Computed values

Crystal, Space group, Case, Functional, Remark, Result
tetragonal TiBaO3, -, copper at the titanium position (Cu_Ti), DD-RSH-CAM, the perfect host is probably unstable at 0 K; a further charge may be stable; this method missed its lab check, highest stable charge 1 e
ordered Ga0.25Al0.75P, "P-43m, cubic", "arsenic at the gallium position (As_Ga), an ordered alloy", DD-RSH-CAM, -, highest stable charge 2 e; lowest stable charge 0.00 e
zinc-blende CdTe, -, antimony at the tellurium position (Sb_Te), DD-RSH-CAM, a lower state may be missing; a further charge may be stable; this method missed its lab check, highest stable charge 1 e; lowest stable charge -1 e
ordered Ga0.875Al0.125As, "F-43m, cubic", "lithium at the aluminum position (Li_Al), an ordered alloy", r²SCAN with HSE06 band edges, a further charge may be stable, highest stable charge 0.00 e; lowest stable charge -2 e
paratellurite (TeO2), -, selenium at the oxygen position (Se_O), hybrid DFT (HSE06), a further charge may be stable, highest stable charge 4 e; lowest stable charge -2 e
CdI2-type HfS2, -, gold in an interstitial position (Au_i), hybrid DFT (HSE06), a lower state may be missing; a further charge may be stable; this method missed its lab check, highest stable charge 3 e; lowest stable charge 0.00 e
InAl3P4, P-43m, "H on P's site, an ordered alloy", DD-RSH-CAM, -, highest stable charge 2 e
zinc-blende ZnS, "F-43m, cubic", yttrium at the zinc position (Y_Zn), r²SCAN with HSE06 band edges, this method missed its lab check, highest stable charge 1 e; lowest stable charge 0.00 e
YAG (Al5Y3O12), "Ia-3d, cubic", palladium at the yttrium position (Pd_Y), DD-RSH-CAM, the carriers may be the host's own; a charge may not be stable; a further charge may be stable, highest stable charge 2 e; lowest stable charge -3 e
ordered In0.5Al0.5P, "P-4m2, tetragonal", hydrogen in an interstitial position (H_i), hybrid DFT (HSE06), a lower state may be missing, highest stable charge 1 e; lowest stable charge -1 e
ordered Hf0.5Zr0.5O2, "P-1, triclinic", "palladium at the hafnium position (Pd_Hf), an ordered alloy", DD-RSH-CAM, a further charge may be stable, highest stable charge 0.00 e; lowest stable charge -4 e
ZrSiO4, "I4_1/amd, tetragonal", copper at the zirconium position (Cu_Zr), hybrid DFT (HSE06), this method missed its lab check, highest stable charge 1 e; lowest stable charge -3 e